Simulation summary

## Fe₅YB₂ in P4/mmm
r2SCAN results
E_form: 0.13 eV atom⁻¹

## Zr₃YN₄ (101) in C2/m
the study of a molecule's splitting in DFT (r²SCAN, on a path from the gas that only a learned potential relaxed) results
remark: on (101)
H₂O dissociation barrier starting from the gas-phase molecule at the r2SCAN level: 0.00 eV

## Sn₂SbTe₄ in C2/m
r²SCAN+rVV10 results
degree of elongation of the equilibrium particle shape: 1.13
equilibrium morphology flatness: 1.277
percentage of total facet area from the dominant form in the equilibrium morphology: 25 %
surface energy weighted by Wulff facet area fractions: 0.29 J m-2
energy of formation for a particle 5 nanometres in size: -0.079 eV atom⁻¹
Wulff shape sphericity Ψ: 0.91

## Th2ReAl3 in P63/mmc
r²SCAN+rVV10 results
E_form: -0.42 eV atom⁻¹